Q: What does GGA-PBEsol give for the (11$\bar{2}$0) surface of 2H-BaMnO$_3$ (space group P6$_3$/mmc) (8.6-Å-thick slab) (remark: not the ground state; doubtful: it includes the strain energy of another functional's geometry)?
A: The surface formation energy is 0.94 J m-2.

Task: estimate the r²SCAN result for the (0001) surface of α-Bi (7.8-Å-thick slab).
Answer: surface formation energy 0.17 J m-2
In experiments on Bi (phase not stated), the mean surface energy is 0.5 J/m² (513 K).

Q: What does PBEsol+D3 give for the (110) surface of Ge2N2O (space group Imm2) (8.8 Å film)?
A: The surface formation energy is 1.95 J m-2.

Task: estimate the rSCAN result for the (10$\bar{1}$0) surface of LiC$_6$ (space group P6/mmm) (11.2-Å-thick slab) (remark: doubtful: it includes the strain energy of another functional's geometry).
Answer: surface formation energy 3.91 J m-2

Task: estimate the RPBE result for the (110) surface of beta1-NiZn (space group P4/mmm) (11.3 Å film) (remark: doubtful: it includes the strain energy of another functional's geometry).
Answer: surface formation energy 1.30 J m-2

Q: What does DFT-LDA give for the (10-10) surface of YGaPb (space group P-62m) (19.9 Å film) (remark: doubtful: it includes the strain energy of another functional's geometry)?
A: The surface formation energy is 0.97 J m-2.

Q: What does GGA-PBEsol give for the (11$\bar{2}$0) surface of BaSrHgAs$_2$ (space group P3m1) (4.6-Å-thick slab)?
A: The surface formation energy is 0.51 J m-2.

Q: What does r2SCAN+rVV10 give for the (110) surface of MoRuSi (space group F$\bar{4}$3m) (10.2-Å-thick slab) (remark: doubtful: it includes the strain energy of another functional's geometry)?
A: The surface formation energy is 2.89 J m-2.

Q: What does PET-MAD-S 1.6 (machine-learned potential) give for the (11$\bar{2}$0) surface of TaNbN$_2$ (space group P$\bar{6}$m2) (5.9-Å-thick slab)?
A: The surface formation energy is 2.57 J m-2.

Task: estimate the CHGNet 0.3.0 (machine-learned potential) result for the (001) surface of Ti$_2$Pd$_3$ (space group Cmcm) (4.6-Å-thick slab).
Answer: surface formation energy 0.94 J m-2

Task: estimate the MEAM (force field) result for the (11$\bar{2}$0) surface of α-Zr (space group P6$_3$/mmc) (4.8-Å-thick slab).
Answer: surface formation energy 2.54 J m-2
As measured, Zr (α (hcp), P63/mmc) has a mean surface energy of 1.9 J/m².

Task: estimate the DFT-LDA result for the (010) surface of shcherbinaite (V$_2$O$_5$) (17.5-Å-thick slab) (remark: doubtful: it includes the strain energy of another functional's geometry).
Answer: surface formation energy 0.92 J m-2